Calculated properties

With PBEsol + harmonic transition-state theory on rescaled r²SCAN geometries and vibrations, we obtain for interstitial C (C(i)) diffusion in Ni3Si (trinickel silicide) (Pm-3m, no. 221) (p(CH4) = p(H2) = 1 bar, assuming a dilute solution and no compound formation) (remark: not checked against measurements) a log10 of the permeability in atoms/(m s) (100 °C) of -32.2, a log10 of the permeability in atoms/(m s) (400 °C) of -5.3 and a log10 of the permeability in atoms/(m s) (800 °C) of 7.5.
Calculations on interstitial H (H(i)) diffusion in TiN (titanium(III) nitride) (Fm-3m, no. 225) (tunneling neglected, 1 bar H2, assuming a dilute solution and no compound formation) with r²SCAN + harmonic transition-state theory (remark: not checked against measurements) yield a log10 of the permeability in atoms/(m s) (100 °C) of -19.7, a log10 of the permeability in atoms/(m s) (400 °C) of -2.4 and a log10 of the permeability in atoms/(m s) (800 °C) of 5.7.